Simulation summary

[r²SCAN+D3(BJ)-ATM] monoclinic HfZrVS6 [Cm]: D(E) averaged from about 0.2 eV below to about 0.2 eV above EF = 0.139 states/eV per atom, spin polarisation near the Fermi level = 89.78 %, maximum local spin moment = 1.094 μ_B
[TASK] tetragonal PtNi2Ga [I-4m2], (100)-oriented surface, 3.7 Å thick film: D(E) averaged from about 0.2 eV below to about 0.2 eV above EF = 1.094 states/eV per atom
[PBEsol+SOC] ErFe2B2 [I4/mmm]: D(E) averaged from about 0.2 eV below to about 0.2 eV above EF = 1.692 states/eV per atom, maximum local spin moment = 2.461 μ_B, largest absolute orbital contribution to an atom's magnetic moment = 3.672 μ_B
[HSE12] tetragonal TiNb [P4/mmm]: D(E) averaged from about 0.2 eV below to about 0.2 eV above EF = 0.945 states/eV per atom, mean magnitude of the group velocity on the Fermi surface = 5.549 10⁵ m/s
[HSE06] monoclinic Ta4WC5 [C2/m]: D(E) averaged from about 0.2 eV below to about 0.2 eV above EF = 0.264 states/eV per atom
[rev-vdW-DF2] HfTiSe4 [C2/m], sheet, 1 layer: D(E) averaged from about 0.2 eV below to about 0.2 eV above EF = 0.216 states/eV per atom
[r2SCAN] hexagonal VNiGa [P-6m2], (11-20)-oriented surface, 10.1 Å thick film: D(E) averaged from about 0.2 eV below to about 0.2 eV above EF = 1.070 states/eV per atom
[PBEsol] tetragonal ScTe (scandium monotelluride) [P4/nmm]: D(E) averaged from about 0.2 eV below to about 0.2 eV above EF = 0.625 states/eV per atom, mean magnitude of the group velocity on the Fermi surface = 4.059 10⁵ m/s
[LDA] tetragonal MnAgAl2 [P4/mmm], (110)-oriented surface, 7.9 Å thick film: D(E) averaged from about 0.2 eV below to about 0.2 eV above EF = 0.584 states/eV per atom, maximum local spin moment = 3.412 μ_B
[r²SCAN+rVV10] tetragonal ScFeC2 [P4/nmm], (100)-oriented surface, 9.9 Å thick film: D(E) averaged from about 0.2 eV below to about 0.2 eV above EF = 0.297 states/eV per atom, spin polarisation near the Fermi level = 2.25 %, maximum local spin moment = 2.832 μ_B
[HSE06] V2MoPd, (110)-oriented film, thickness ≈ 11 Å, Pt substituted for the outermost Pd: D(E) averaged from about 0.2 eV below to about 0.2 eV above EF = 0.647 states/eV per atom
[r2SCAN] Y4ScSb5 [I4/m], (100) surface, 19.1 Å film: D(E) averaged from about 0.2 eV below to about 0.2 eV above EF = 0.085 states/eV per atom
[HSE06] hexagonal Hf4C2SiGe [P-6m2], (11-20)-oriented surface, 4.9 Å thick film: D(E) averaged from about 0.2 eV below to about 0.2 eV above EF = 0.515 states/eV per atom
[r²SCAN+SOC] orthorhombic Cu2SiTe3 [Imm2], (100)-oriented surface, 6.3 Å thick film: D(E) averaged from about 0.2 eV below to about 0.2 eV above EF = 0.743 states/eV per atom
[r²SCAN+D3(BJ)-ATM] tetragonal Y4AgZn [P4/mmm], (110)-oriented surface, 7.5 Å thick film: D(E) averaged from about 0.2 eV below to about 0.2 eV above EF = 1.221 states/eV per atom
[WC] hexagonal ZrZn3 [P63/mmc], (0001)-oriented surface, 10.8 Å thick film: D(E) averaged from about 0.2 eV below to about 0.2 eV above EF = 0.680 states/eV per atom
[optB88-vdW] RuI3 [R-3], sheet, 3 layers: D(E) averaged from about 0.2 eV below to about 0.2 eV above EF = 1.376 states/eV per atom
[r2SCAN] hexagonal ScRhAs [P-62m], (10-10)-oriented surface, 5.7 Å thick film: D(E) averaged from about 0.2 eV below to about 0.2 eV above EF = 0.545 states/eV per atom
[PBEsol] orthorhombic CsKPt2O4 [Amm2]: D(E) averaged from about 0.2 eV below to about 0.2 eV above EF = 0.571 states/eV per atom
[r2SCAN] Ni2AuIn [P6mm], (10-10) surface, 10.2 Å film: D(E) averaged from about 0.2 eV below to about 0.2 eV above EF = 0.652 states/eV per atom
[r2SCAN] FePt4Pd4 [I4/mmm], (110) surface, 17.4 Å film: D(E) averaged from about 0.2 eV below to about 0.2 eV above EF = 0.831 states/eV per atom, spin polarisation near the Fermi level = -17.95 %, maximum local spin moment = 3.581 μ_B
[r²SCAN+SOC] SrPtAs [P-6m2]: D(E) averaged from about 0.2 eV below to about 0.2 eV above EF = 0.508 states/eV per atom, mean magnitude of the group velocity on the Fermi surface = 5.668 10⁵ m/s
[r2SCAN] Mn4GeS8, (001)-oriented film, roughly 14 angstroms thick, using the ordered phase's crystallographic axes: D(E) averaged from about 0.2 eV below to about 0.2 eV above EF = 0.231 states/eV per atom, spin polarisation near the Fermi level = 73.84 %, maximum local spin moment = 2.982 μ_B
[r²SCAN+D3(BJ)-ATM] tetragonal SrScAs [P4/nmm], (100)-oriented surface, 6.4 Å thick film: D(E) averaged from about 0.2 eV below to about 0.2 eV above EF = 0.655 states/eV per atom
[HISS] tetragonal CoNiCu [P4mm], (110)-oriented surface, 6.9 Å thick film: D(E) averaged from about 0.2 eV below to about 0.2 eV above EF = 0.230 states/eV per atom, spin polarisation near the Fermi level = -1.78 %, maximum local spin moment = 2.298 μ_B
[r2SCAN] tetragonal Mg4Au3Ga [P4/mmm], (110)-oriented surface, 6.9 Å thick film (remark: doubtful): D(E) averaged from about 0.2 eV below to about 0.2 eV above EF = 0.336 states/eV per atom
[HSE06] MgLaZn2In [I-4m2], (100) surface, 4.4 Å film: D(E) averaged from about 0.2 eV below to about 0.2 eV above EF = 0.761 states/eV per atom
[r2SCAN] CoNi2Al2, (10-11)-oriented film, slab thickness of about 9 Å, indexed in the ordered cell, Al atoms nearest the surface replaced with Si: D(E) averaged from about 0.2 eV below to about 0.2 eV above EF = 0.672 states/eV per atom, spin polarisation near the Fermi level = -32.82 %, maximum local spin moment = 0.974 μ_B
[HSE06] monoclinic Sr2Pd2Ga [C2/c]: D(E) averaged from about 0.2 eV below to about 0.2 eV above EF = 0.252 states/eV per atom
[AM05] Ba5CaMg4 [P4/mmm], (110) surface, 12.2 Å film: D(E) averaged from about 0.2 eV below to about 0.2 eV above EF = 0.909 states/eV per atom
[r²SCAN+D3(BJ)] Be4B [P4/nmm], (100) surface, 10.0 Å film: D(E) averaged from about 0.2 eV below to about 0.2 eV above EF = 0.107 states/eV per atom
[PBEsol] Ta2W3, (001)-oriented film, parent-cubic {100} orientation, thickness of about 8 Å, with replacement of the outermost tungsten by molybdenum: D(E) averaged from about 0.2 eV below to about 0.2 eV above EF = 1.442 states/eV per atom